Calculated properties

alpha-alumina, interstitial gold by r2SCAN with HSE06 band edges (remark: a lower state may be missing; the carriers may be the host's own; the guest may have taken a host atom's site) => ZPL (e⁻ capture at q = +2) 5.01 eV, reorganization energy for electron capture by the q = +2 defect 1.56 eV, mean phonon energy of the q → q − 1 electron-capture transition with q = +2 70 meV, classical NMP barrier (e⁻ capture, initial charge state +2) 1.90 eV, luminescence band width at 300 K for capture of an electron by the defect with charge +2 0.83 eV
single Sb-for-Si substitution in the terminating Si plane of Mo3Si(110) by RPBE on rescaled rev-vdW-DF2 geometries (remark: the same calculation in rev-vdW-DF2 missed its lab check on pure metals) => formation energy of substitutional Sb at the Si site relative to SbH3(g) − 3/2 H2(g) and Si(s) -1.44 eV, energy change on moving the impurity to this site from an equivalent site 3.2 Å below the surface -2.33 eV
NbAl3 (I4/mmm), F trapped at a vacancy of Nb, F next to 2 Al, including the vacancy's formation, F taken from F2 gas, removed Nb referred to the pure element by r2SCAN+rVV10 on rescaled r2SCAN geometries (remark: not checked against measurements) => dissolution energy neglecting zero-point vibrations -0.32 eV, zero-point-corrected dissolution energy (zero-point term from r²SCAN) -0.31 eV
CN(ads) on C-precovered Rh(111) with an C areal density of 4.0 × 10^14 cm⁻², periodic surface cell of 1.01 square nanometres by rev-vdW-DF2 (remark: the layer rearranges into a higher form than its reference, and a lower one may exist) => shortest interfacial C–Rh bond, adsorbate C to surface Rh 1.94 Å, shortest interfacial N–Rh bond, adsorbate N to surface Rh 2.40 Å, C-N bond length of the adsorbed species 1.21 Å
diamond cubic silicon, interstitial arsenic, optimal growth conditions for doping, As at -0.24 eV on a chemical-potential scale where the pure element is 0 by r2SCAN with HSE06 band edges (remark: a lower state may be missing; not checked against measurements) => defect formation energy of the +1 charge state for EF at the valence band edge 3.74 eV, defect formation energy of the 0 charge state for EF at the valence band edge 4.27 eV, defect formation energy of the -1 charge state for EF at the valence band edge 5.20 eV, formation energy with the Fermi level at midgap 4.27 eV
low-density amorphous InGaZnO4 (5.24 g/cm³), Ga atom (with a share of the trapped electrons; neighbours O at 1.87, 1.87 and 1.93 Å; nearest metal Zn at 2.32 Å; 3.42 Å from the defect) at an O vacancy holding one H (charge -1; as H on metal; the missing O was bonded to 1 In and 2 Zn; nearest metals Zn at 1.9 Å, In at 2.4 Å, Zn at 2.8 Å, Ga at 3.2 Å and Ga at 3.4 Å) by r2SCAN ΔSCF (remark: not checked against measurements; a learned potential made the glass; metals trap two of the electrons, and in HSE06 such forms are almost never as stable as charge +1; without the cell's charged background, about 0.2 eV higher per unit of positive charge) => Ga 2p core-level binding energy shift relative to the Ga average in the defect-free film -0.80 eV
F⁻-promoted Si–O bond hydrolysis of the SiO2 cluster model Si(OSiH3)2(OH)-OSiH3 in water, 3 additional explicit H₂O, etchant at 1 mol L⁻¹, associative reaction path by r2SCAN-D4/SMD//B3LYP-D4 (remark: this method missed its lab check) => activation free energy at 25 °C (largest rise from the reactants or any earlier minimum) 60.4 kJ/mol, lg(k/s⁻¹) per bond from Eyring theory at 25 °C and c(etchant) = 1 mol/L 2.2
bare ruthenium(0001), reaction Ta(NMe2)5 → C10H29N5Ta* + H* (by C-H scission; Ta(NMe2)5 = pentakis(dimethylamido)tantalum) at a full inhibitor layer of aniline (bound by aniline → C6H6N* + ½ H2; 1.9 per nm²), less one molecule per cell,, 1.57 nm² surface unit cell, gas-phase pressure of 10 Pa by transition-state theory on r2SCAN+rVV10 (remark: not checked against measurements; with estimated vibrations) => Arrhenius Ea of the reaction from the adsorbed state at 250 °C 0.24 eV, log10 A (s⁻¹), reaction from the adsorbed state, 250 °C 9.6, log10 of the forward rate constant from the adsorbed state (s⁻¹) at 250 °C 7.2, log10(k_−1/s⁻¹) for the reverse step at 250 °C 3.3, log10 of the reaction probability at 250 °C -0.4
surface Ru vacancy on Ru/Si-terminated RuSi(110) (CsCl structure), unreconstructed surface by DFT (PBEsol) (remark: the same calculation in r2SCAN missed its lab check on pure metals' adatoms) => hopping barrier along [001] 2.06 eV, ΔEf + ΔEm for diffusive transport along [001], stoichiometric crystal at 300 °C 2.47 eV, migration barrier across [001] 3.41 eV, total activation energy of diffusion (E_form + E_mig), direction perpendicular to [001], stoichiometric crystal at 300 °C 3.81 eV
third intermediate in the aqueous cleavage of the Zr-O bond of Zr(OH)2F-OZr(OH)3 (a cluster model of ZrO2) by HF with H3O⁺, 3 further explicit waters, etchant at 1 mol/L, its parts already together, a path on which the metal first binds the new group; at this point: with the bond whole and a new group other than water on the metal by ωB97M-V/SMD//B3LYP-D4 => WBI of the Zr–O bond to the leaving group 0.20, intrinsic atomic orbital partial charge on the central zirconium atom 1.81 e, IAO charge on the leaving O -0.68 e
GaAs (F-43m), B on Ga's site at the antiphase boundary on (110), after sliding sideways from the ideal structure, charge 0, relative to its site in the bulk by HSE06 on r2SCAN geometries (VASP) (remark: not checked against measurements; the reference site may not be converged) => segregation energy at a site with 1 gallium and 3 arsenic neighbours, 0.9 Å from the fault centre -0.250 eV, E_seg (3.0 Å from the fault midplane, coordinated by 4 As) 0.090 eV
(001) surface of rutile (P42/mnm) TiO2, with water at a chemical potential of -1.0 eV from a free molecule's energy at 0 K, lowest termination found by r2SCAN+rVV10 (remark: not checked against measurements) => water coverage 9.5 H2O per nm²
H loss from cyclo[C(CH2CH3)CH2CH2CH2CH2]* to the surface, giving cyclo[C(CH2CH3)CH2CH2CH2CH]* + H*, on Co(0001) by optB88-vdW//rev-vdW-DF2 (remark: the same calculation in rev-vdW-DF2 missed its lab check) => ETS − EIS, with the adsorbed reactant as initial state 0.35 eV
amorphous WO3 with 4.1 OH per nm² (a model of tungsten's native oxide), reaction HfCpCl3 → Hf(C5H5)Cl2* + Cl* (HfCpCl3 = trichloro(cyclopentadienyl)hafnium), 1.46 nm² cell by r2SCAN+rVV10 (remark: not checked against measurements; one patch of a glass that a learned potential made) => energy change of reaction from isolated reactants to adsorbed products -0.07 eV
amorphous In-Ga oxide (In:Ga = 1:2), In atom (bonded to 5 O and 1 H; to 5 O without the defect; 2.12 Å from the defect) at an O vacancy holding one H (charge +1; as H on metal; the missing O was bonded to 4 In; nearest metals In at 2.1 Å, In at 2.2 Å, In at 2.3 Å, Ga at 3.3 Å and In at 3.6 Å) by DFT (r2SCAN) (remark: not checked against measurements; a learned potential made the glass; without the cell's charged background, about 0.2 eV higher per unit of positive charge; with the core hole its sign may differ) => In 1s XPS binding energy shift (initial-state approximation) referenced to the mean of all In sites in the defect-free film 0.20 eV, initial-state ΔBE(In 1s) vs. the same atom without the defect 0.40 eV
polar Pca2₁ phase of HfO2 with 6.25 cat.% Pb and compensating vacancies on 3.12% of O sites, fully relaxed, single Hf30Pb2O62 SQS by DFT-LDA (remark: not checked against measurements) => lattice parameter a 5.211 Å, b lattice parameter 4.967 Å, c-axis lattice parameter 5.032 Å
an isolated pair of neutral Nb and Te atoms, lowest electronic state found, head-on collision, by centre-of-mass energy by scalar-relativistic PBE0 (remark: not checked against measurements) => distance of closest approach at 1000 eV 0.705 Å, distance of closest approach at 3000 eV 0.503 Å
amorphous 3:1:1 indium-gallium-zinc oxide, O atom (bonded to 1 In, 1 Ga and 1 Zn; 3.30 Å from the defect) at an O vacancy (charge 0; the missing O was bonded to 2 In and 2 Zn; nearest metals In at 1.7 Å, Zn at 2.1 Å, In at 2.2 Å, Zn at 2.6 Å and Ga at 3.2 Å) by DFT (r2SCAN) (remark: such values missed their lab check; a learned potential made the glass) => C_Q (e²qQ/h) of ¹⁷O 4.61 MHz, ηQ 0.75
aluminum nitride (AlN) (P63mc), wurtzite phase, under uniaxial compressive stress in the [0001] direction by DFT (r2SCAN) => true compressive stress at 0.8% compression 2.74 GPa, true compressive stress at 2% compression 6.61 GPa, true compressive stress at 4% compression 12.3 GPa, true compressive stress at 6% compression 16.4 GPa, true compressive stress at 8% compression 18.2 GPa, true compressive stress at 8.6% compression 18.2 GPa
two-atom system of uncharged Li and N in free space, spin-polarized (unrestricted), lowest state found by scalar-relativistic r2SCAN => ⟨S**2⟩ at r = 0.05 Å 0.00, ⟨S**2⟩ at r = 0.07 Å 0.00, ⟨S**2⟩ at r = 0.1 Å 0.00, ⟨S**2⟩ at r = 0.125 Å 0.00, ⟨S**2⟩ at r = 0.15 Å 0.00, ⟨S**2⟩ at r = 0.2 Å 0.00
gas-phase dissociative electron attachment e⁻ + MoMeCl → MoMe + Cl⁻ by r2SCAN-D4//ωB97X-D3(BJ) (remark: not checked against measurements) => Eth (thermochemical, 0 K) 0.48 eV
surface reaction Al(C2H5)Cl2* → Al(C2H5)Cl* + Cl* on the Al-terminated γ-TiAl(110) surface by rev-vdW-DF2 => transition-state Al–Cl bond length for the bond being broken 3.21 Å, magnitude of the imaginary vibrational wavenumber at the saddle point, slab kept rigid 63 1/cm, Bader charge on the adsorbate in the transition state (net) -1.34 e, ZPE correction to the forward barrier -0.01 eV
wurtzite Al0.75Sc0.25N with 8.33% Ga on the cation sublattice, (0001) thin film under -3% biaxial strain, one quasirandom Al32Sc12Ga4N48 supercell, monodomain state by r2SCAN+rVV10 (remark: not checked against measurements) => piezoelectric coefficient e33 1.29 C m⁻², piezoelectric coefficient e31 -0.78 C m⁻², piezoelectric coefficient e15 -0.51 C m⁻², piezoelectric modulus e31,f of a laterally clamped film -1.30 C m⁻²
tetragonal (P42/nmc) HfO2 with Mg on 3.12% of the cation sites and compensating vacancies on 1.56% of the O sites, clamped to the polar phase's (111) plane at -2% biaxial strain, in its own lowest orientation, one quasi-random Hf31MgO63 cell by r2SCAN+rVV10 (remark: the tetragonal cell is distorted, and is tetragonal only on average) => effective coordination number (ECN) of Mg 4.9, mean interatomic distance from Mg to its bonded neighbors 2.054 Å, effective coordination number (ECN) of Hf 6.6, mean interatomic distance from Hf to its bonded neighbors 2.126 Å, effective coordination number (ECN) of O 3.4, mean interatomic distance from O to its bonded neighbors 2.126 Å
gaseous IrO3, at 10 Pa with 100 Pa N2 as the bath gas by unimolecular rate theory on PBE0-D3(BJ) (remark: the same calculation in ωB97M-V missed its lab check on main-group rates) => log10(k_max / s⁻¹) for total one-step unimolecular decomposition at 100 °C, with k_max an upper bound -44.2, log10(k_max / s⁻¹) for total one-step unimolecular decomposition at 200 °C, with k_max an upper bound -32.2, log10(k_max / s⁻¹) for total one-step unimolecular decomposition at 300 °C, with k_max an upper bound -24.5, log10(k_max / s⁻¹) for total one-step unimolecular decomposition at 400 °C, with k_max an upper bound -19.1
gaseous Ta(OEt)3⁺, doublet, cation of: triethoxotantalum by ωB97X-D3(BJ) => zero-point energy EZP 5.784 eV
the gas-phase protolysis AlH(CH3)2 + HCl → AlH(CH3)Cl + CH4 by PBE0-D3(BJ)//ωB97X-D3(BJ) (remark: the same calculation in ωB97M-V missed its lab check on activation energies) => ΔH‡(298 K) relative to separated reactants on the singlet surface -15.4 kJ/mol
SiO2 glass with six Si atoms per OH group (represented by Si36O75H6), reaction Si-O + H2O → Si-OH + H-O of one molecule with one Si-O bond, scission of one 1.62 Å bond chosen for its low-energy product, with 4 O around the attacked silicon and 2 Si subtending 152° at the leaving oxygen by transition-state theory on r2SCAN+rVV10 (remark: not checked against measurements; the glass is a bond-switching model; may be several orders of magnitude too high; no tunnelling or back reaction) => log10(k/s⁻¹) at 25 °C, with the molecule already next to the bond -14.7, common logarithm of the rate per bond in s⁻¹ at sorption equilibrium with 1 bar of gas at 25 °C -14.7
amorphous indium gallium oxide with an atomic In:Ga ratio of 2:1, Ga atom (neighbours O at 1.87, 1.88, 1.90 and 1.91 Å; nearest metal In at 3.14 Å; 4.4 Å from the defect) at an O vacancy (charge +1; the missing O was bonded to 4 In; nearest metals In at 2.1 Å, In at 2.2 Å, In at 2.3 Å, In at 2.7 Å and Ga at 3.6 Å) by DFT (r2SCAN) (remark: a learned potential made the glass; this form is never the stable one in HSE06) => s-orbital spin population in the atom's PAW sphere 0.003 electrons, p-projected spin density integrated over the atomic PAW sphere 0.003 electrons, l = 2 spin population in the atom's PAW augmentation sphere 0.001 electrons
gaseous nPr, name: propyl radical by PBE0-D3(BJ)//ωB97X-D3(BJ) (remark: this method's mean absolute error is over its lab check's limit; the ion is at best metastable) => adiabatic electron affinity (EA_a) -0.18 eV
gas-phase dissociative electron attachment e⁻ + SnH3(OSiMe3) → SnH3⁻ + OSiMe3 by r2SCAN-D4//ωB97X-D3(BJ) (remark: not checked against measurements) => Eth (thermochemical, 0 K) 1.98 eV
rhombohedral lithium niobate (R3c), interstitial zinc by r2SCAN with HSE06 band edges (remark: a lower state may be missing; a further charge may be stable) => lowest thermodynamically stable charge state 0.00 e